| formula | symmetry | case | functional | remark | result |
|---|---|---|---|---|---|
| ordered Hf1.5Ti0.5Pd | P4mm, #99 | -1.6% biaxial strain parallel to (001) | HSE12s | - | calculated band gap 0.0 eV |
| Ba3MgAg2 | P4/mmm | - | HSE06 | - | volume 38 Å³/atom |
| Sn2ZnO3 | C2/m | - | PBEsol | - | calculated band gap 0.0 eV |
| ordered SnS0.25Se0.5Te0.25 | P2/m, #10 | - | r2SCAN | - | density 5.909 g/cm³; mean distance to the nearest neighbour 2.998 Å; lattice constant a 7.417 Å; lattice constant b 4.288 Å; lattice constant c 7.430 Å; β of the conventional cell 109.5 ° |
| KRhSe2 | P-3m1, #164 | - | r2SCAN | - | volume 23 Å³/atom |
| Ba4Hf3O10 | I4/mmm, #139 | 2 GPa | r2SCAN+D3(BJ) | without LO-TO splitting | highest zone-center phonon 732 cm-1 |
| Sc2Hf2O7 | C2/m | - | HSE06 | - | electron effective mass 0.56 m_e |
| MgHfIrZn | F-43m, #216 | - | HSE06 | - | bulk modulus 142 GPa |